Task: estimate the harmonic transition-state theory on RPBE//rev-vdW-DF2 result for the reaction HCOOH* → HCOO* + H* on Ru(0001) precovered with 2.9 tmm per nm² (1.02 nm² cell, tmm: trimethylenemethane) (remark: the barrier may be too high, as the path starts above the reactants' lowest state; any barrier to entering the layer is left out).
Answer: log10 of the reaction probability per collision from the gas (300 °C, if the layer doesn't block it) -14.4

Q: What does harmonic transition-state theory on rev-vdW-DF2 give for the dissociation of adsorbed NH3 to adsorbed NH2 and H on Ir(211) with 1.6 preadsorbed acetylacetonate ligands per nm² (1.82 nm² cell, acac: acetylacetonate) (remark: this method missed its lab check on clean surfaces' barriers; the layer has a lower arrangement that the search missed; counts from the reactant's rearranged layer; the search may have missed a lower arrangement of the layer; any barrier to entering the layer is left out)?
A: The log10 of the reaction probability per collision from the gas (300 °C, if the layer doesn't block it) is -0.1.